Formula; Symmetry; System; Theory; Mean NN distance [angstrom]; Height difference between the highest and lowest nuclei in the film [angstrom]; min. internuclear distance [angstrom]
ordered GeS0.25Se0.25Te0.5; No. 8; (010) face, 8.0 Å thick layer; PBEsol; 2.569; 6.432; 2.372
Cu2GeTe3; No. 44; (100) face, 4.3 Å thick layer; PBEsol; 2.495; 2.771; 2.482